{"compound": "W4C3", "space_group": "R-3m", "system": "in the V4C3 lattice", "method": "MACE-MPA-0 (machine-learned potential)", "second-order elastic constant C44 [GPa]": 338.6, "Poisson's ratio (Voigt–Reuss–Hill average)": 0.337, "aggregate compressional wave velocity VP [km/s]": 7.631, "shear sound speed (polycrystalline) [km/s]": 3.780, "Debye temperature from elastic wave velocities [K]": 589.9}
{"compound": "HfIrCuIn", "space_group": "F-43m", "method": "optPBE-vdW", "second-order elastic constant C44 [GPa]": 68.34, "Poisson's ratio (Voigt–Reuss–Hill average)": 0.388, "aggregate compressional wave velocity VP [km/s]": 3.936, "shear sound speed (polycrystalline) [km/s]": 1.684, "Debye temperature from elastic wave velocities [K]": 219.5}
{"compound": "SrPbTe2", "space_group": "P4/mmm", "system": "on the lattice of CaPbTe2", "method": "PET-OMAD-S (machine-learned potential)", "second-order elastic constant C44 [GPa]": 8.93, "Poisson's ratio (Voigt–Reuss–Hill average)": 0.316}
{"compound": "Mg2Y3Al", "space_group": "P-3m1", "method": "PET-OMat-S (machine-learned potential)", "second-order elastic constant C44 [GPa]": 26.27, "Poisson's ratio (Voigt–Reuss–Hill average)": 0.232, "aggregate compressional wave velocity VP [km/s]": 4.870, "shear sound speed (polycrystalline) [km/s]": 2.875, "Debye temperature from elastic wave velocities [K]": 320.8}
{"compound": "LiNbIrTl", "space_group": "F-43m", "system": "in the LiNbIrAl lattice", "method": "r2SCAN", "second-order elastic constant C44 [GPa]": 121.5, "Poisson's ratio (Voigt–Reuss–Hill average)": 0.361, "aggregate compressional wave velocity VP [km/s]": 5.164, "shear sound speed (polycrystalline) [km/s]": 2.408, "Debye temperature from elastic wave velocities [K]": 331.2}
{"compound": "Au2InSn4", "space_group": "R-3m", "method": "PET-OMAD-S (machine-learned potential)", "second-order elastic constant C44 [GPa]": 10.09, "Poisson's ratio (Voigt–Reuss–Hill average)": 0.447, "aggregate compressional wave velocity VP [km/s]": 2.727, "shear sound speed (polycrystalline) [km/s]": 0.847, "Debye temperature from elastic wave velocities [K]": 98.03}
{"compound": "Cs3MoO3F3", "space_group": "R3", "method": "PET-MAD-S 1.6+D3(BJ) (machine-learned potential)", "second-order elastic constant C44 [GPa]": 12.53, "Poisson's ratio (Voigt–Reuss–Hill average)": 0.377, "aggregate compressional wave velocity VP [km/s]": 3.155, "shear sound speed (polycrystalline) [km/s]": 1.400, "Debye temperature from elastic wave velocities [K]": 169.9}
{"compound": "Rb2TiF5", "space_group": "P4/mmm", "method": "SevenNet-l3i5 (machine-learned potential)", "second-order elastic constant C44 [GPa]": 6.60, "Poisson's ratio (Voigt–Reuss–Hill average)": 0.309, "aggregate compressional wave velocity VP [km/s]": 3.061, "shear sound speed (polycrystalline) [km/s]": 1.609, "Debye temperature from elastic wave velocities [K]": 195.1}
{"compound": "LaCrRh6", "space_group": "P4/mmm", "method": "MACE-MPA-0 (machine-learned potential)", "second-order elastic constant C44 [GPa]": 63.48, "Poisson's ratio (Voigt–Reuss–Hill average)": 0.323, "aggregate compressional wave velocity VP [km/s]": 4.924, "shear sound speed (polycrystalline) [km/s]": 2.521, "Debye temperature from elastic wave velocities [K]": 335.9}
{"compound": "FeCo2Ni2", "space_group": "R3m", "method": "MEAM (force field)", "second-order elastic constant C44 [GPa]": 72.43, "Poisson's ratio (Voigt–Reuss–Hill average)": 0.325, "aggregate compressional wave velocity VP [km/s]": 6.078, "shear sound speed (polycrystalline) [km/s]": 3.097, "Debye temperature from elastic wave velocities [K]": 462.1}
{"compound": "AuAg4", "space_group": "I4/m", "method": "SevenNet-l3i5 (machine-learned potential)", "second-order elastic constant C44 [GPa]": 29.29, "Poisson's ratio (Voigt–Reuss–Hill average)": 0.398, "aggregate compressional wave velocity VP [km/s]": 3.383, "shear sound speed (polycrystalline) [km/s]": 1.393, "Debye temperature from elastic wave velocities [K]": 178.8}
{"compound": "Sc3AuGa3Ge2", "space_group": "P-62m", "system": "in the Sc3NiGa3Ge2 lattice", "method": "MACE-MPA-0 (machine-learned potential)", "second-order elastic constant C44 [GPa]": 74.25, "Poisson's ratio (Voigt–Reuss–Hill average)": 0.347, "aggregate compressional wave velocity VP [km/s]": 5.316, "shear sound speed (polycrystalline) [km/s]": 2.571, "Debye temperature from elastic wave velocities [K]": 333.9}